monoclinic Ba2BiO6Ta, (010) facet, thickness t = 6.0 Å by PBEsol => E_vac − E_CBM 2.4 eV
SnCuO2 (space group P4mm), sheet, 2 layers by r²SCAN+D3(BJ) (remark: doubtful) => density of states N(E) averaged over approximately EF ± 0.2 eV 0.219 states/eV per atom
MoS4Ti (space group P-6m2), As substitutional on S (AsS) (next to 3 Ti), substituted fraction x = 1/16 by PBE+D3(BJ) => a 3.200 angstrom, c 12.00 angstrom, average distance from the dopant site to its 3 nearest neighbors 2.664 angstrom, lattice volume change on a per-atom basis 0.127 %
WC-type NbN (space group P-6m2), Ta substituting for Nb, 5.56% Ta by LDA => density of states N(E) averaged over approximately EF ± 0.4 eV 0.130 states/eV per atom
W2CrMoO12 (space group Pmm2) by WC (remark: doubtful) => hole eff. mass (directional harmonic avg.) 1.586 m₀
In4PNAs2 (space group Pm) by PBEsol => density of states N(E) averaged over approximately EF ± 0.4 eV 0.152 states/eV per atom, In2PAs–In2NAs mixing energy (R3m endmembers as reference) 23.21 meV per atom
rutile-type osmium(IV) oxide, (100) facet, thickness t = 8.9 Å by PBEsol => average nearest-neighbor distance 1.938 angstrom, distance between the top and bottom atomic planes of the slab 8.738 angstrom, minimum nearest-neighbour distance 1.928 angstrom
Janus SSeSn, nanosheet, 1 layer thick by PBE+D3 => calculated lowest direct bandgap 1.386 eV